Simulation summary

compound & symmetry & system & theory & remark & result & experiment \\
\hline
ZnO (zinc oxide) & P3m1 & -1.2% strain applied along the [11$\bar{2}$0] axis & DFT-PBEsol & - & direction-averaged hole mass m$_{h}$ (harmonic mean) 0.391 m_e; median of the optical transition energies 5.741 eV; elastic strain energy 0.664 meV atom⁻¹; uniaxial stress σ (positive in tension) -1.388 GPa & unstrained ZnO (P63mc): hole mass = 0.59 m_e (overall value) \\
Be$_{2}$Zn$_{5}$S$_{7}$ (beryllium zinc sulfide) & R3m & +1% (0001) biaxial strain & PBEsol+D4 & - & direction-averaged hole mass m$_{h}$ (harmonic mean) 0.518 m_e; elastic strain energy 1.827 meV atom⁻¹; mean in-plane stress (negative in compression) 1.650 GPa & - \\
La$_{6}$UO$_{12}$ (lanthanum uranium oxide) & R$\bar{3}$ & +1.5% equibiaxial strain in (0001), other strain components zero & DFT-PBEsol & doubtful: two programs disagree under PBEsol & direction-averaged hole mass m$_{h}$ (harmonic mean) 3.471 m_e & - \\
N & C2/c & - & rev-vdW-DF2 & doubtful & direction-averaged hole mass m$_{h}$ (harmonic mean) 4.864 m_e & - \\
SrClI & C2/m & cell parameters taken from CaClI & PBEsol+D3(BJ) & - & direction-averaged hole mass m$_{h}$ (harmonic mean) 0.776 m_e & - \\
Al$_{2}$NbVO$_{8}$ (aluminum niobium vanadium oxide) & Pmma & +2.4% equibiaxial strain in (001), other strain components zero & DFT-PBEsol & - & direction-averaged hole mass m$_{h}$ (harmonic mean) 1.582 m_e & - \\
C$_{4}$H$_{10}$Cl$_{2}$N$_{10}$Zn & C2/c & - & r2SCAN+D3(BJ) & doubtful & direction-averaged hole mass m$_{h}$ (harmonic mean) 8.162 m_e & - \\
C2Cl4N3As & Cmcm & - & DFT-r2SCAN & doubtful & direction-averaged hole mass m$_{h}$ (harmonic mean) 1.927 m_e & - \\